DFT results

When Ti2MoRh9 (space group P4/mmm) is calculated with BEEF-vdW, the density of states within about 0.4 eV of the Fermi level is 0.742 states/eV per atom.